{"formula": "the gas-phase reaction MoCl5(OSiMe3) → MoCl5 + OSiMe3", "xc": "PBE0-D3(BJ)", "reactant Mo-O distance to the leaving group [angstrom]": 1.787, "total WMBO to the leaving ligand": 1.20, "relaxed force constant of the cleaved bond, before cleavage [N/m]": 469, "total Bader charge of the departing ligand in the reactant complex [e]": -0.25, "electronic dissociation energy to unrelaxed fragments [kJ mol⁻¹]": 370}
{"formula": "the gas-phase reaction MoF5(OtBu) → MoF5 + OtBu", "xc": "PBE0-D3(BJ)", "reactant Mo-O distance to the leaving group [angstrom]": 1.779, "total WMBO to the leaving ligand": 1.21, "relaxed force constant of the cleaved bond, before cleavage [N/m]": 538, "total Bader charge of the departing ligand in the reactant complex [e]": -0.26, "electronic dissociation energy to unrelaxed fragments [kJ mol⁻¹]": 402}
{"formula": "gas-phase reaction MoCl(OH)4 → MoCl(OH)3 + OH", "xc": "PBE0-D3(BJ)", "reactant Mo-O distance to the leaving group [angstrom]": 1.872, "total WMBO to the leaving ligand": 0.96, "relaxed force constant of the cleaved bond, before cleavage [N/m]": 393, "total Bader charge of the departing ligand in the reactant complex [e]": -0.50, "electronic dissociation energy to unrelaxed fragments [kJ mol⁻¹]": 422}
{"formula": "gas-phase reaction Mo(thd)3 → Mo(thd)2 + thd", "case": "thd: 2,2,6,6-tetramethyl-3,5-heptanedionato", "xc": "PBE0-D3(BJ)", "reactant Mo-O distance to the leaving group [angstrom]": 2.058, "total WMBO to the leaving ligand": 0.90, "total Bader charge of the departing ligand in the reactant complex [e]": -0.70, "electronic dissociation energy to unrelaxed fragments [kJ mol⁻¹]": 599}